Simulation summary

transition-state theory on r2SCAN+rVV10 predicts that the reaction Si-C + HCl → Si-Cl + H-C of one molecule with one Si-C bond in SiOCN glass (H atomic fraction 11%, model stoichiometry Si₄₀O₄₀N₁₈C₁₀H₁₄) (at one 1.98 Å bond picked for a low product, with the attacked Si bonded to 2 O, 1 N and 1 C, and the leaving C to 2 H and 2 Si at angles of 97°, 109° and 140° to the bond) (remark: not checked against measurements; the glass is a bond-switching model; other bonds change too; no tunnelling or back reaction) has a log10 of the prefactor in s⁻¹ (including the zero-point term, 900 °C) of 12.0. transition-state theory on r2SCAN+rVV10 gives the reaction Si-O + HCl → Si-Cl + H-O of one molecule with one Si-O bond in amorphous Si₄O₅N₂ network (attack on Si bonded to 3 O and 1 N, cleaving one typical 1.62 Å bond to O that bridges 2 Si at 124°) (remark: not checked against measurements; a learned potential made the glass; the attacked bond doesn't fully break; no tunnelling or back reaction) a log10 of the prefactor in s⁻¹ (including the zero-point term, 25 °C) of 11.6, a log10 of the rate constant in s⁻¹ (once the molecule is beside the bond, 400 °C) of -1.1, a log10 of the rate per bond in s⁻¹ (in equilibrium with the gas at 1 bar, 400 °C) of -8.2, a log10 of the prefactor in s⁻¹ (including the zero-point term, 400 °C) of 12.3, a log10 of the rate constant in s⁻¹ (once the molecule is beside the bond, 900 °C) of 4.9 and a log10 of the rate per bond in s⁻¹ (in equilibrium with the gas at 1 bar, 900 °C) of -2.3. transition-state theory on r2SCAN+rVV10 predicts that the reaction Al-O + H2 → Al-H + H-O of one molecule with one Al-O bond in amorphous LaAlO3 (at one 1.76 Å bond picked for a low transition state, with the attacked Al bonded to 4 O, and the leaving O to 1 Al and 3 La at angles of 84°, 123° and 131° to the bond) (remark: not checked against measurements; a learned potential made the glass; other bonds change too; includes the molecule's move from another atom, where it may react more easily; the attacked bond doesn't fully break; a higher saddle may lie on the way; no tunnelling or back reaction) has a log10 of the prefactor in s⁻¹ (including the zero-point term, 25 °C) of 13.4, a log10 of the prefactor in s⁻¹ (including the zero-point term, 400 °C) of 12.8 and a log10 of the prefactor in s⁻¹ (including the zero-point term, 900 °C) of 12.5. transition-state theory on r2SCAN+rVV10 gives the reaction Si-O + HBr → Si-Br + H-O of one molecule with one Si-O bond in Si₄₀O₇₀ model of amorphous SiOₓ with x = 1.75 (attack on Si bonded to 4 O, cleaving one 1.64 Å bond to O that bridges 2 Si at 128°, site chosen for low product energy) (remark: not checked against measurements; the glass is a bond-switching model; other bonds change too; a higher saddle may lie on the way; no tunnelling or back reaction) a log10 of the prefactor in s⁻¹ (including the zero-point term, 900 °C) of 12.2. transition-state theory on r2SCAN+rVV10 gives the reaction Si-Si + CH3OH → Si-OCH3 + H-Si of one molecule with one Si-Si bond in amorphous SiC:H dielectric whose H atomic fraction is 42% (represented by Si₄₀C₄₄H₆₀) (for one 2.47 Å bond taken as typical, between an attacked Si with 3 C and 1 Si nearest neighbours and a leaving Si with 3 C and 1 Si at 94°, 119° and 126° to the bond) (remark: not checked against measurements; the glass is a bond-switching model; no tunnelling or back reaction) a log10 of the prefactor in s⁻¹ (including the zero-point term, 900 °C) of 13.5. transition-state theory on r2SCAN+rVV10 gives the reaction Si-C + HCl → Si-Cl + H-C of one molecule with one Si-C bond in amorphous SiOC (9 at.% C, no H, modeled as Si₄₂C₁₀O₆₄) (reaction at Si having 2 Si–O and 2 Si–C bonds, cleaving a representative 1.89 Å bond to C that is 4-fold coordinated by Si at 84°, 103° and 112° to the cleaved bond) (remark: not checked against measurements; the glass is a bond-switching model; other bonds change too; rough, as the saddle's unstable mode wasn't resolved; no tunnelling or back reaction) a log10 of the prefactor in s⁻¹ (including the zero-point term, 25 °C) of 13.2, a log10 of the rate constant in s⁻¹ (once the molecule is beside the bond, 400 °C) of -7.5, a log10 of the rate per bond in s⁻¹ (in equilibrium with the gas at 1 bar, 400 °C) of -27.3, a log10 of the prefactor in s⁻¹ (including the zero-point term, 400 °C) of 13.0, a log10 of the rate constant in s⁻¹ (once the molecule is beside the bond, 900 °C) of 1.1 and a log10 of the rate per bond in s⁻¹ (in equilibrium with the gas at 1 bar, 900 °C) of -13.5. transition-state theory on r2SCAN+rVV10 predicts that the reaction Nb-O + H2 → Nb-H + H-O of one molecule with one Nb-O bond in amorphous Nb₂O₅ network (one bond selected for low TS and product energies, r = 1.88 Å, CN(attacked Nb) = 5 O, CN(leaving O) = 2 Nb, angle at the leaving atom 99°) (remark: not checked against measurements; a learned potential made the glass; reducing the cations instead may be far more favourable; the attacked bond doesn't fully break; no tunnelling or back reaction) has a log10 of the prefactor in s⁻¹ (including the zero-point term, 25 °C) of 14.2, a log10 of the prefactor in s⁻¹ (including the zero-point term, 400 °C) of 13.5 and a log10 of the prefactor in s⁻¹ (including the zero-point term, 900 °C) of 13.2. transition-state theory on r2SCAN+rVV10 predicts that the reaction Ge-Se + H2O → Ge-OH + H-Se of one molecule with one Ge-Se bond in amorphous GeSe network (at one 2.47 Å bond picked as typical, with the attacked Ge bonded to 2 Se and 2 Ge, and the leaving Se to 3 Ge at angles of 111° and 116° to the bond) (remark: not checked against measurements; a learned potential made the glass; no tunnelling or back reaction) has a log10 of the prefactor in s⁻¹ (including the zero-point term, 25 °C) of 15.0, a log10 of the rate constant in s⁻¹ (once the molecule is beside the bond, 400 °C) of 1.2, a log10 of the rate per bond in s⁻¹ (in equilibrium with the gas at 1 bar, 400 °C) of -5.3, a log10 of the prefactor in s⁻¹ (including the zero-point term, 400 °C) of 13.8, a log10 of the rate constant in s⁻¹ (once the molecule is beside the bond, 900 °C) of 6.3 and a log10 of the rate per bond in s⁻¹ (in equilibrium with the gas at 1 bar, 900 °C) of -0.5. transition-state theory on r2SCAN+rVV10 predicts that the reaction Si-O + H2S → Si-SH + H-O of one molecule with one Si-O bond in organosilicate glass (SiCOH) with CH3/Si = 1 (Si₂₂C₂₂O₃₃H₆₆ model) (one bond chosen for a low TS, 1.63 Å long, coordination 3 O + 1 C at the attacked Si and 2 Si at the leaving O, angle at that O 132°) (remark: not checked against measurements; the glass is a bond-switching model; rough, as the saddle's unstable mode wasn't resolved; no tunnelling or back reaction) has a log10 of the prefactor in s⁻¹ (including the zero-point term, 900 °C) of 11.4. transition-state theory on r2SCAN+rVV10 predicts that the reaction Si-O + NH3 → Si-NH2 + H-O of one molecule with one Si-O bond in amorphous SiOₓ with x = 1.5 (modelled as Si44O66) (at one 1.63 Å bond picked for a low transition state, with the attacked Si bonded to 3 O and 1 Si, and the leaving O to 2 Si at an angle of 157° to the bond) (remark: not checked against measurements; the glass is a bond-switching model; the highest of 2 saddles; a higher saddle may lie on the way; no tunnelling or back reaction) has a log10 of the prefactor in s⁻¹ (including the zero-point term, 25 °C) of 11.9, a log10 of the rate constant in s⁻¹ (once the molecule is beside the bond, 400 °C) of 2.4, a log10 of the rate per bond in s⁻¹ (in equilibrium with the gas at 1 bar, 400 °C) of -2.4, a log10 of the prefactor in s⁻¹ (including the zero-point term, 400 °C) of 11.7, a log10 of the rate constant in s⁻¹ (once the molecule is beside the bond, 900 °C) of 6.3 and a log10 of the rate per bond in s⁻¹ (in equilibrium with the gas at 1 bar, 900 °C) of 0.7. transition-state theory on r2SCAN+rVV10 predicts that the reaction C=C + NH3 → C(NH2)-CH of one molecule with one C=C bond in hydrogenated amorphous carbon (a-C:H) with 36% H (modelled as C96H54) (at one 1.36 Å bond picked for a low transition state, with the attacked C bonded to 3 C, and the double bond's other C to 3 C at angles of 117° and 124° to the bond) (remark: not checked against measurements; the glass is a bond-switching model; no tunnelling or back reaction) has a log10 of the prefactor in s⁻¹ (including the zero-point term, 25 °C) of 13.8, a log10 of the rate constant in s⁻¹ (once the molecule is beside the bond, 400 °C) of 4.4, a log10 of the rate per bond in s⁻¹ (in equilibrium with the gas at 1 bar, 400 °C) of -8.2, a log10 of the prefactor in s⁻¹ (including the zero-point term, 400 °C) of 12.8, a log10 of the rate constant in s⁻¹ (once the molecule is beside the bond, 900 °C) of 7.7 and a log10 of the rate per bond in s⁻¹ (in equilibrium with the gas at 1 bar, 900 °C) of -2.7. transition-state theory on r2SCAN+rVV10 gives the reaction Ge-O + HBr → Ge-Br + H-O of one molecule with one Ge-O bond in amorphous GeO₂ network (attack on Ge bonded to 4 O, cleaving one typical 1.76 Å bond to O that bridges 2 Ge at 116°) (remark: not checked against measurements; a learned potential made the glass; the highest of 2 saddles; rough, as the saddle's unstable mode wasn't resolved; the attacked bond doesn't fully break; no tunnelling or back reaction) a log10 of the prefactor in s⁻¹ (including the zero-point term, 900 °C) of 11.5. transition-state theory on r2SCAN+rVV10 gives the reaction Na-O + NH3 → Na-NH2 + H-O of one molecule with one Na-O bond in amorphous Na₂Si₂O₅ network (at a representative 2.33 Å Na–O bond, with the attacked Na coordinated by 5 O, and the leaving O by 1 Si and 3 Na at 94°, 101° and 113° to that bond) (remark: not checked against measurements; a learned potential made the glass; other bonds change too; the attacked bond doesn't fully break; no tunnelling or back reaction) a log10 of the prefactor in s⁻¹ (including the zero-point term, 25 °C) of 14.4, a log10 of the prefactor in s⁻¹ (including the zero-point term, 400 °C) of 13.8 and a log10 of the prefactor in s⁻¹ (including the zero-point term, 900 °C) of 13.7. transition-state theory on r2SCAN+rVV10 predicts that the reaction W-O + NH3 → W-NH2 + H-O of one molecule with one W-O bond in amorphous WO3 (at one 1.94 Å bond picked for a low transition state, with the attacked W bonded to 5 O, and the leaving O to 2 W at an angle of 105° to the bond) (remark: not checked against measurements; a learned potential made the glass; other bonds change too; its cells are open ones, with large voids; no tunnelling or back reaction) has a log10 of the prefactor in s⁻¹ (including the zero-point term, 25 °C) of 15.0, a log10 of the prefactor in s⁻¹ (including the zero-point term, 400 °C) of 13.6 and a log10 of the prefactor in s⁻¹ (including the zero-point term, 900 °C) of 13.2. transition-state theory on r2SCAN+rVV10 gives the reaction Si-O + CH3OH → Si-OCH3 + H-O of one molecule with one Si-O bond in amorphous SiO₂ with one OH group per six Si atoms (Si₃₆O₇₅H₆ model) (attack on Si bonded to 4 O, cleaving one typical 1.62 Å bond to O that bridges 2 Si at 128°) (remark: not checked against measurements; the glass is a bond-switching model; the highest of 2 saddles; rough, as the saddle's unstable mode wasn't resolved; a higher saddle may lie on the way; no tunnelling or back reaction) a log10 of the prefactor in s⁻¹ (including the zero-point term, 25 °C) of 13.7, a log10 of the rate constant in s⁻¹ (once the molecule is beside the bond, 400 °C) of 0.7, a log10 of the rate per bond in s⁻¹ (in equilibrium with the gas at 1 bar, 400 °C) of -8.4, a log10 of the prefactor in s⁻¹ (including the zero-point term, 400 °C) of 13.3, a log10 of the rate constant in s⁻¹ (once the molecule is beside the bond, 900 °C) of 5.9 and a log10 of the rate per bond in s⁻¹ (in equilibrium with the gas at 1 bar, 900 °C) of -3.2. transition-state theory on r2SCAN+rVV10 predicts that the reaction Te-O + NH3 → Te-NH2 + H-O of one molecule with one Te-O bond in amorphous TeO2 (at one 2.12 Å bond picked for a low product, with the attacked Te bonded to 4 O, and the leaving O to 2 Te at an angle of 141° to the bond) (remark: not checked against measurements; a learned potential made the glass; other bonds change too; the highest of 2 saddles; rough, as the saddle's unstable mode wasn't resolved; no tunnelling or back reaction) has a log10 of the prefactor in s⁻¹ (including the zero-point term, 900 °C) of 12.7.